Computed values

crystal & symmetry & system & method & remark & result \\
\hline
Si₄Ge₂CSn & #8 & - & DFT-PBE & - & average volume per atom 20.0 A^3/atom \\
Al₃P₂As & #156 & neutral Al_P (site 2 of 2), 24-atom supercell under -1.2% (0001) biaxial strain ({111} of the parent cubic lattice), pure-element chemical potentials & DFT-PBE & doubtful: it includes the strain energy of another functional's geometry & E_form 3.98 eV \\
VNb₂CN₂ & #139 & neutral Va_V, 30-atom supercell, referenced to the pure elements & PET-OMat-S (machine-learned potential) & - & E_form 1.65 eV \\
Mg₂Li₃ & - & film with its surfaces parallel to the (110) planes, approximately 9 Å thick & DFT-PBE & - & lattice parameter a 3.029 Å; lattice constant b 7.573 Å; ⟨d_NN⟩ 2.917 Å; thickness between the outermost atoms 7.955 Å \\
Ga₃InAl₂P₆ & #8 & - & DFT (r2SCAN) & - & hole conductivity effective mass (directional harmonic mean) 0.299 m0; alloy formation enthalpy from the Cm parent compounds InGaP₂ and AlGaP₂ -0.760 meV/atom \\
In₄As₂NSb & #6 & - & PBEsol+D3(BJ) & doubtful: it includes the strain energy of another functional's geometry & formation energy 0.07 eV/atom \\
NbMoS4 & - & As substituting for S (next to 2 Mo and 1 Nb) in a sheet, 6.25% As & DFT-PBEsol & - & thickness between the outermost atoms 3.392 Å; average of the 3 shortest interatomic distances from the doping site 2.614 Å; relative change in area per atom -0.282 % \\
SnC₃Si₁₂ & #119 & - & GFN1-xTB (tight binding) & - & alloy formation enthalpy from the P4̄m2 parent compounds SnSi₃ and CSi₃ 85.96 meV/atom \\